Calculated properties

Within r²SCAN+rVV10, MoCl5 adsorbed on a full inhibitor layer of thiophene (bound by thiophene → C4H3S* + ½ H2; 3.9 per nm²), less one molecule per cell, on bare (100) face of TiN (1.78 nm² periodic slab model) is found to have a minimum Cl(molecule)–Ti(surface) distance of 2.39 Å, a nearest-neighbour distance from the molecule's Mo to inhibitor C of 2.14 Å, a vertical position of the precursor's Mo atom relative to the topmost non-hydrogen atom of the unperturbed layer, positive above of -0.9 Å and a net Bader charge of the adsorbed molecule of -1.10 e.

Within r²SCAN+rVV10, MoCl5 adsorbed on a full inhibitor layer of pyridine (bound by pyridine → C5H4N* + H*; 3.8 per nm²) on bare C54-TiSi2(001) (1.57 nm² cell) (remark: the slab has a lower form) is found to have a minimum Cl(molecule)–Ti(surface) distance of 2.64 Å, a vertical position of the precursor's Mo atom relative to the topmost non-hydrogen atom of the unperturbed layer, positive above of 0.0 Å and a net Bader charge of the adsorbed molecule of -1.43 e.